Calculated properties

crystal, symmetry, case, functional, remark, result
second transition state (TS2) in the mechanism by which HBr cleaves the In–N bond of InCl2(H2O)-NH2 (a cluster representing InN) in water, -, "3 further explicit waters, etchant at 1 mol/L, its parts already together, a path on which the metal first binds the new group; at this point: In-N breaks", B3LYP-D4/C-PCM, -, interatomic distance r(In-N) for the bond to the departing group 3.024 angstrom; magnitude of the imaginary wavenumber 143 cm⁻¹
Ru2Al3, #139, 0.2 at.% Al-rich, PBEsol + transition-state theory with r2SCAN vibrations, the same calculation in r2SCAN missed its lab check on diffusion in compounds; uses lower magnetic states in which it wasn't relaxed; a lower path may exist, "E_a of the formula-unit net-transport diffusivity (not tracer) at 300 °C, ⊥ c 3.57 eV; log10 of the mass-transport (not tracer) diffusion coefficient of whole formula units in cm²/s at 100 °C in the basal plane -49.7; log10 of the mass-transport (not tracer) diffusion coefficient of whole formula units in cm²/s at 300 °C in the basal plane -33.4; log10 of the mass-transport (not tracer) diffusion coefficient of whole formula units in cm²/s at 400 °C in the basal plane -28.7"
monoclinic ZrO2, #14, Mg_i center, DD-RSH-CAM, -, "nearest-neighbour distance d_NN of Mg (neighbour: O), charge +2 1.88 angstrom; nearest-neighbour distance d_NN of Mg (neighbour: O), charge +1 1.90 angstrom; nearest-neighbour distance d_NN of Mg (neighbour: O), charge 0 1.91 angstrom"
Al-terminated Al3Ta(110) with an adsorbed Br atom, -, -, detailed balance with unit sticking on optB88-vdW//rev-vdW-DF2, the same calculation in rev-vdW-DF2 missed its lab check on binding energies, base-10 logarithm of the desorption rate constant in s⁻¹ at 200 °C -22.3; base-10 logarithm of the desorption rate constant in s⁻¹ at 300 °C -16.0; base-10 logarithm of the desorption rate constant in s⁻¹ at 400 °C -11.6
(110) surface of silicon with every outermost atom terminated by a single hydrogen atom, -, "etch step (*Si)SiF3 + H2O(g) → *SiH + SiF3(OH)(g) (H2O breaking the last Si-Si back bond; once the site has reacted with 2 HF), in-plane cell area of 1.25 nm²", HSE06-D3(BJ)//r2SCAN+rVV10 with a ωB97M-V cluster correction, r2SCAN+rVV10 missed its lab check on barriers, activation barrier relative to the adsorbed reactants 1.14 eV; transition-state energy relative to the separated reactants 0.99 eV
amorphous Si3N4 surface with 4.3 F/nm² and 4.3 NH/nm², -, "etch step (*N)2SiF2 + CH3F(g) → (*N)SiF3 + *N(CH3) (CH3F breaking the Si-N back bond; once the site has reacted with 1 HF), Si site, starting coordination 2 F (1.58, 1.58 Å) + 2 N (1.72, 1.74 Å), rupture of the 1.72 Å bond, lateral cell area 1.16 nm²", HSE06-D3(BJ)//r2SCAN+rVV10, "r2SCAN+rVV10 missed its lab check on barriers; its edge-sharing tetrahedra may be unusually reactive; one patch of a glass that a learned potential made; one site of one small amorphous model; the surface is metastable, as it has a lower form", "activation barrier relative to the adsorbed reactants 3.06 eV; transition-state energy relative to the separated reactants 2.70 eV; E_a,rev 3.66 eV; ΔE‡_overall (maximum of E_j − E_i with state j after state i) 3.06 eV"
a free-standing (-111) film of 6 cation layers cut from monoclinic (P21/c) HfO2, -, "bare, doped with 1 Ta for Hf and 1 N for O per 44 Å² cell, dopants in the second cation layer", r2SCAN+rVV10, not checked against measurements, shortest Ta–N distance 2.03 angstrom; mean change of the bond vectors well away from the dopants 0.01 angstrom
gaseous NbOBr2, -, name: dibromooxoniobium, ωB97M-V//ωB97X-D3(BJ), -, Nb 4d contribution to the orbital occupied by the extra electron at the optimized anion geometry 81 %; Br 4p contribution to the orbital occupied by the extra electron at the optimized anion geometry 15 %; RMS radius of the excess-electron orbital in the relaxed anion 1.6 angstrom
gas-phase reaction VCl2 → VCl + Cl, -, -, r2SCAN-D4//PBE0-D3(BJ), -, bond-breaking enthalpy at 298 K 460.0 kJ mol⁻¹
Mo(NMe2)4 adsorbed on amorphous SiO2 with 4.1 F per nm², -, "molecular adsorbate, areal density 0.69 nm⁻²", ωB97M-V//r2SCAN+rVV10, "not checked against measurements; one small patch, and a learned potential made the glass; the surface is metastable, as it has a lower form; at best metastable, as a reacted form is lower in r2SCAN+rVV10", "adsorption energy, defined as E(adsorbate/surface) − E(surface) − E(free adsorbate) -0.92 eV"
gas-phase reaction AlMe2(OtBu) → AlMe2 + OtBu, -, -, CCSD(T)//PBE0-D3(BJ), not checked against measurements, bond-breaking enthalpy at 298 K 501.2 kJ mol⁻¹
adsorbed Ti(C6H6) on the Al-terminated γ-TiAl(110) surface, -, -, rev-vdW-DF2, -, net QTAIM charge on the adsorbate 0.37 e; adsorption-induced work function change at a coverage of one adsorbate per 1.37 nm² -0.44 eV; highest harmonic vibrational frequency of the adsorbate 3110 cm⁻¹
the gas-phase reaction SiF3(NHtBu) → SiF3 + NHtBu, -, -, a collision-limit estimate on ωB97M(2)//PBE0-D3(BJ), not checked against measurements, "log10(k∞,max/s⁻¹) at 200 °C -33.1; log10(k∞,max/s⁻¹) at 300 °C -23.8; log10(k∞,max/s⁻¹) at 400 °C -17.4"
gaseous NbI3, -, name: niobium triiodide, ωB97M-V//ωB97X-D3(BJ), -, ground-state 2S + 1 value 3
amorphous indium gallium zinc oxide with an atomic ratio of In:Ga:Zn = 1:4:1, -, "O atom (bonded to 2 Ga and 1 Zn; 3.47 Å from the defect) at an O vacancy holding one H (charge +1; as H on metal; the missing O was bonded to 3 Ga; nearest metals Ga at 1.8 Å, Ga at 2.0 Å, Ga at 2.2 Å, Ga at 3.1 Å and Zn at 3.1 Å)", HSE06 on r2SCAN geometries, such values missed their lab check; a learned potential made the glass, ¹⁷O QCC (C_Q) 5.47 MHz
Ni/Si-terminated NiSi(010) with one Si atom 5.0 Å below the surface replaced by O, -, "off-site relaxation of O, indices for a cell with b < a < c", rev-vdW-DF2, -, h_O above the clean-surface top atomic plane -5.11 angstrom; O off-centering distance 0.82 angstrom; nearest-neighbor O–Si distance 1.87 angstrom; nearest-neighbor O–Ni distance 1.99 angstrom; net charge on oxygen (Bader partitioning) -1.37 e; maximum displacement of the host atoms 0.34 angstrom